Computed values

(010)-oriented Hg1 Pb2 S5 Sn2 surface in Cm, t_film = 8.3 Å by r2SCAN+SOC (remark: doubtful: it includes the strain energy of another functional's geometry) => surface energy 0.2 J/m²
(110)-oriented Al3 Co1 Cu2 Hf2 Zr1 surface in Amm2, t_film = 7.5 Å by r²SCAN => surface energy 2.4 J/m²
(100)-oriented Al2 Eu1 Ga2 surface in I4/mmm, t_film = 6.3 Å by HSE (remark: doubtful: it includes the strain energy of another functional's geometry) => surface energy 0.9 J/m²